First-principles data

crystal & symmetry & functional & result & experiment \\
\hline
rhombohedral Sc$_2$O$_3$ (scandium oxide) & R-3c & r2SCAN & electronic contribution to the dielectric constant 4.39 & Sc2O3 (Ia-3): electronic permittivity = 3.96 (square of refractive index) \\
o-MgB$_{12}$C$_2$ & - & r2SCAN & electronic contribution to the dielectric constant 7.40; lowest zone-center optical phonon frequency 146 1/cm; top of the phonon spectrum at Γ with the LO–TO correction applied 1241 1/cm & - \\
monoclinic KNbB$_2$O$_6$ & Cm & r2SCAN & electronic contribution to the dielectric constant 3.09; wavenumber of the softest optical phonon 40 1/cm; top of the phonon spectrum at Γ with the LO–TO correction applied 1508 1/cm; total bandwidth of hyperbolic dispersion 781 1/cm; lowest polar transverse optical phonon frequency ω$_{TO}$ 40 1/cm & - \\
orthorhombic calcium zirconate & Pnma & r2SCAN & electronic contribution to the dielectric constant 4.27; lowest zone-center optical phonon frequency 91 1/cm; top of the phonon spectrum at Γ with the LO–TO correction applied 770 1/cm; mean polar phonon frequency 137 1/cm & - \\
LiBe2GaS4 & I-4 & r2SCAN & electronic contribution to the dielectric constant 4.92; lowest zone-center optical phonon frequency 155 1/cm; top of the phonon spectrum at Γ with the LO–TO correction applied 599 1/cm; mean polar phonon frequency 304 1/cm & - \\
RbLaO2 & R-3m & r2SCAN & electronic contribution to the dielectric constant 3.53; lowest zone-center optical phonon frequency 62 1/cm; top of the phonon spectrum at Γ with the LO–TO correction applied 470 1/cm & - \\
Tl2PdCl4 & P4/mmm & r2SCAN & electronic contribution to the dielectric constant 3.81 & - \\
orthorhombic lanthanum yttrium oxide & - & r2SCAN & electronic contribution to the dielectric constant 4.25; lowest zone-center optical phonon frequency 64 1/cm; top of the phonon spectrum at Γ with the LO–TO correction applied 612 1/cm; mean polar phonon frequency 88 1/cm & - \\
orthorhombic NaTh$_2$N$_3$ & Immm & r2SCAN & electronic contribution to the dielectric constant 6.90 & - \\
KNaTeS2 & Cmc21 & r2SCAN & electronic contribution to the dielectric constant 6.53 & - \\
K2Li2Be3F10 & Fdd2 & r2SCAN & electronic contribution to the dielectric constant 1.79 & - \\
hexagonal Ba$_2$(NO$_3$)(OH)$_3$ & P-62m & r2SCAN & electronic contribution to the dielectric constant 2.78 & - \\
orthorhombic SiTeO$_4$ & Pnma & HSE06 & electronic contribution to the dielectric constant 2.97; lowest zone-center optical phonon frequency 47 1/cm; top of the phonon spectrum at Γ with the LO–TO correction applied 1101 1/cm & - \\
monoclinic SrSnP$_2$Se$_6$ & P2$_1$ & r2SCAN & electronic contribution to the dielectric constant 7.49 & - \\
monoclinic RbAlSe$_2$ & C2/c & r2SCAN & electronic contribution to the dielectric constant 3.78 & - \\
rhombohedral La$_4$Ti$_3$O$_{12}$ & R-3 & r2SCAN & electronic contribution to the dielectric constant 5.50; lowest zone-center optical phonon frequency 86 1/cm; top of the phonon spectrum at Γ with the LO–TO correction applied 756 1/cm; lowest polar transverse optical phonon frequency ω$_{TO}$ 94 1/cm; zero-frequency birefringence 1.10 & - \\